Computed values

- fluorinated α-Al$_{2}$O$_{3}$(0001) slab with 15.3 nm⁻² bridging F, recoil ejection of F from the surface, kick 50° from the outward normal at a random open azimuth to the F atom, which has 2 F-Al bonds to the surface and is outermost, 1.37 nm² cell at 0 K, one trajectory after a recoil of 13.18 eV: r2SCAN molecular dynamics pull-back force on F at 67.16 fs 0.27 eV/Å
- initially bare Ge(100), with buckled dimers (p(2×2)), then modified (added HF: 3.1 per nm²), recoil ejection of F from the surface, kick along the outward normal to the F atom, which has 1 F-Ge bond to the surface and is outermost, 1.28 nm² cell at 0 K, one trajectory after a recoil of 5.242 eV: r2SCAN molecular dynamics pull-back force on F at 7.74 fs 3.20 eV/Å, pull-back force on F at 16.64 fs 2.38 eV/Å, pull-back force on F at 27.14 fs 1.37 eV/Å, pull-back force on F at 40.64 fs 0.73 eV/Å, pull-back force on F at 57.14 fs 0.39 eV/Å
- H-passivated Si(110) (one H per top-layer Si) after substitution of F for H at 4.8 nm⁻², recoil ejection of F from the surface, kick along the outward normal to the F atom, which has 1 F-Si bond to the surface and lies 0.01 Å below the highest atom, 1.25 nm² cell at 0 K, one trajectory after a recoil of 7.096 eV: r2SCAN molecular dynamics pull-back force on F at 6.57 fs 3.64 eV/Å, pull-back force on F at 14.18 fs 3.10 eV/Å, pull-back force on F at 23.05 fs 2.43 eV/Å, pull-back force on F at 33.55 fs 1.44 eV/Å, pull-back force on F at 47.05 fs 0.80 eV/Å, pull-back force on F at 63.55 fs 0.39 eV/Å